Simulation summary

orthorhombic PuCuRbTe₃ [Cmcm, No. 63] by r²SCAN+rVV10 → quadrupole coupling size (Cu) 0.523 MHz, highest NQR line (Cu) 0.294 MHz
orthorhombic InYbRbSe₃ [Cmcm, No. 63] by r²SCAN+rVV10 → quadrupole coupling size (In) 188 MHz, highest NQR line (In) 30.6 MHz